compound	functional	remark	result
a-Ta0.6Dy0.4O2.1/4H-SiC gate stack	r2SCAN with hybrid band edges	a learned potential made the glass; this method failed a lab check: barrier for electrons; 4f levels left out	electron barrier from 4H-SiC into Ta0.6Dy0.4O2.1 0.261 eV
P63/mmc InGaO3(0001) on Pnma LaYO3(110)	r2SCAN+rVV10 with HSE06 band edges	-	hole barrier from InGaO3 into LaYO3 -1.09 eV; electron barrier from LaYO3 into InGaO3 -4.15 eV
a-Nb0.8Ho0.2O2.3/GaN gate stack	r2SCAN with hybrid band edges	a learned potential made the glass; this method failed a lab check: barrier for electrons; 4f levels left out	electron barrier from GaN into Nb0.8Ho0.2O2.3 1.054 eV
In0.4375Ga0.5625As/InP on InP(001)	HSE06 + SOC	-	electron barrier from In0.4375Ga0.5625As into InP 0.303 eV; hole barrier from In0.4375Ga0.5625As into InP 0.454 eV; computed band gap Eg of In0.4375Ga0.5625As 0.627 eV; computed band gap Eg of InP 1.384 eV